Calculated properties

ωB97M-V//ωB97X-D3(BJ) predicts that the gas-phase dissociative electron attachment e⁻ + NEtMe → NEt + CH3⁻ (parent molecule: ethylmethylaminyl radical) (remark: not checked against measurements) has a thermochemical threshold energy at 0 K of 3.09 eV.